First-principles data

MACE-MPA-0 (machine-learned potential) gives Li2BiNbO6 (R3) an energy of formation of -2.0 eV/atom.
rVV10 gives a substitutional Sb impurity at the Te site (site 4 of 5) in Mo2W2Te5SSe2 (Cm) (1 in 10) a calculated widest gap near the Fermi level of 0.549 eV and a calculated gap between filled and empty levels of 0.000 eV.
AM05 gives the (0001) surface of Mg3Au (P63/mmc) (12.8 Å film) a work function of 3.2 eV.
PBE0@PBE predicts that a (110)-oriented surface of fluorite CdF2 (Fm-3m) (15.2 Å film) has a calculated band gap of 5.8 eV. As measured, bulk CdF2 (Fm-3m) has a band gap of 8.0 eV (approximate value).
r²SCAN gives Al2NiLi (Fm-3m) a density of states within about 0.4 eV of the Fermi level of 0.237 states/eV per atom.
GGA-PBEsol gives a (11-20)-oriented surface of NiPd (P-6m2) (6.6 Å film) a work function of 4.7 eV.
GGA-PBE gives a sheet of WMoO6 (Pmn21) (1 layer) (remark: doubtful) an ionization energy of 8.1 eV.
revPBE gives a (001)-oriented surface of Ni4HfAs2 (P42/mnm) (5.6 Å film) a calculated band gap of 0.0 eV.